Computed values

crystal & symmetry & method & calculated band gap [eV] \\
\hline
tetragonal Mg$_{2}$PdO$_{4}$ & P4$_{1}$22 & GW (G₀W₀@r²SCAN) & 3.49 \\
orthorhombic Cs$_{2}$Ir$_{5}$O$_{10}$ & Amm2 & r2SCAN & 0.00 \\
cubic Nb$_{3}$Ni$_{6}$Al$_{2}$ & Im$\bar{3}$m & r2SCAN & 0.00 \\
trigonal Mg$_{5}$RuTe$_{36}$O$_{78}$ & P3 & HSE06 & 2.10 \\
monoclinic InGa$_{3}$Se$_{5}$ & C2 & HSE06 & 2.19 \\
orthorhombic Ca$_{4}$(CN$_{2}$)N$_{2}$ & Pnma & HSE06 & 2.86 \\
orthorhombic PbUO$_{4}$ & Pbcm & DD-r²SCANH with spin-orbit coupling & 3.07 \\
rhombohedral CaMgSn$_{2}$N$_{4}$ & R$\bar{3}$m & r²SCAN+rVV10 & 2.33 \\